Simulation summary

When SbGa3Se4Te2 (space group Cm) is calculated with r2SCAN, the mean distance from the Sb site to its 4 nearest neighbours is 2.885 Å.

We ran r2SCAN+D3(BJ) on CaSrSb4O8 (space group Cm) and found that its mean distance from the Sb site to its 4 nearest neighbours is 2.074 Å.

When GaAl2In3N5Sb (space group Cm) is calculated with r2SCAN, the mean distance from the Sb site to its 4 nearest neighbours is 2.995 Å.

When TaCsSb2O8 (space group C2/m) is calculated with r2SCAN, the mean distance from the Sb site to its 4 nearest neighbours is 1.881 Å.

When AlIn2Sb2As (space group Cm) is calculated with r2SCAN, the mean distance from the Sb site to its 4 nearest neighbours is 2.769 Å.

We ran r2SCAN on CuSr2Sb2O8 (space group C2/m) and found that its mean distance from the Sb site to its 4 nearest neighbours is 1.887 Å.

We ran r2SCAN on In5BN5Sb (space group Cm) (remark: doubtful: the result may have an error that comes from the set-up or the analysis) and found that its mean distance from the Sb site to its 4 nearest neighbours is 2.808 Å.

We ran PBEsol on LuSbO4 (space group P2/c) and found that its mean distance from the Sb site to its 4 nearest neighbours is 1.985 Å.